Calculated properties

At the PBEsol level, LaBa2AsO6 (space group Fm-3m, No. 225) (elements: As and La) shows an energy of the cheapest swap of As and La of 3.39 eV.